the tungsten titanium chromium carbide WTiCrC3 (space group #187) (P-6m2-type order, 14% pairs of dissimilar atoms) was studied in r²SCAN, where its DOS within ~0.4 eV of E_F equals 0.464 states/eV per atom, its degree of spin polarisation around E_F equals 18.83 %, its highest spin magnetic moment among all atomic sites equals 0.448 μB and its energy relative to the P3m1 ordering equals -0.274 meV atom⁻¹. the calcium zinc oxide CaZnO2 (space group #59) (ε_biax = +2.4% in the (001) plane, all other strains zero) was studied in PBEsol, where its energy relative to the unstrained structure equals 12.43 meV atom⁻¹ and its average in-plane stress (tensile positive) equals 7.170 GPa.